SnGa2BeAs4 (I-42m, No. 121), (116) surface / DFT (r2SCAN) / surface energy σ: 0.89 J m-2
NbMgB4 (Immm, No. 71), (013) surface / DFT (r2SCAN) / surface energy σ: 2.89 J m-2
K2NaTeSe2Cl (Amm2), (013) surface / r²SCAN+rVV10 (remark: may be polar) / surface energy σ: 0.35 J m-2
Cd3Tl2Te4 (Ibam, No. 72), (001) surface / DFT (r2SCAN) / surface energy σ: 0.13 J m-2
AgScS2 (Pnma), (100) surface / DFT (r2SCAN) / surface energy σ: 0.47 J m-2
germylrubidium (R3m, No. 160), (10-10) surface / r²SCAN+rVV10 / surface energy σ: 0.15 J m-2
ZrBeN2 (P3m1, No. 156), (11-21) surface / DFT (r2SCAN) / surface energy σ: 1.53 J m-2
Bi2AsTe2SI3 (P3m1, No. 156), (0001) surface / r²SCAN+rVV10 / surface energy σ: 0.13 J m-2
SnMg4BaSb2 (R-3m, No. 166), (10-14) surface / DFT (r2SCAN) / surface energy σ: 0.44 J m-2
NiCoB (Fmmm, No. 69), (111) surface / DFT (r2SCAN) / surface energy σ: 2.67 J m-2
GeClF (P213, No. 198), (110) surface / DFT (r2SCAN) / surface energy σ: 0.02 J m-2
Ti2WRe5 (R-3m), (01-15) surface / DFT (r2SCAN) / surface energy σ: 3.43 J m-2